DFT results

- ordered In₀.₅Ga₀.₅S (Pm, monoclinic): PBE+D3(BJ) (remark: without LO-TO splitting) ω_max(Γ) 339 cm^-1
- CsAsCl₄ (Cmmm, orthorhombic): PET-OMAD-S (machine-learned potential) (remark: without LO-TO splitting) ω_max(Γ) 273 cm^-1
- Ti₂HfPb₃O₉ (Cmmm, orthorhombic): SevenNet-0 (machine-learned potential) (remark: without LO-TO splitting) ω_max(Γ) 785 cm^-1
- Al₂WTi (Pmmm, orthorhombic): PET-OMat-S (machine-learned potential) (remark: without LO-TO splitting) ω_max(Γ) 352 cm^-1